First-principles data

Formula	Symmetry	Method	Sizes of spin moments (with spin-orbit coupling, U) [μB]
rhombohedral Rb4ScU3S8	R-3m, no. 166	r2SCAN+rVV10	2.31